r2SCAN+rVV10 gives the etch step (*N)2(*NH)SiF + HCl(g) → (*N)(*NH)SiClF + *NH (HCl breaking the Si-N back bond (to *N)) on β-Si3N4(0001) with F and NH coverages of 6.0 and 6.0 nm⁻² (computational cell spanning 1.50 nm² in the surface plane) (remark: charges from the smooth valence density) a combined Bader charge of the atoms originally in the gas phase, with the products still adsorbed of -0.26 e.
r2SCAN+rVV10 gives the etch step F2(g) → 2 F (each on 1 C) (F2 breaking its F-F bond) on clean, unpassivated diamond(100) (2 × 1) with non-buckled dimers (computational cell spanning 1.01 nm² in the surface plane) (remark: r2SCAN+rVV10's magnetism here may be an artefact; charges from the smooth valence density) a combined Bader charge of the atoms originally in the gas phase, with the products still adsorbed of -1.33 e.